First-principles data

Task: estimate the RPBE + Boltzmann transport result for Pd2Ta (space group Immm, No. 71) (remark: the same calculation in r2SCAN missed its lab check).
Answer: electrical resistivity due to phonon scattering at 373 K, current along a 17.6 micro-ohm cm, electrical resistivity due to phonon scattering at 373 K, current along b 16.1 micro-ohm cm, electrical resistivity due to phonon scattering at 373 K, current along c 39.1 micro-ohm cm and phonon-limited electrical resistivity at 373 K, averaged over directions 20.8 micro-ohm cm